free-standing fluorite (Fm-3m) CeO2(100) slab with 6 cation layers, with 1 adsorbed H2O per face in a 29 Å² surface unit cell by r2SCAN+rVV10 (remark: not checked against measurements) => energy relative to the bulk cubic (fluorite, Fm-3m) phase and free H2O at 0 K 285.6 meV per cation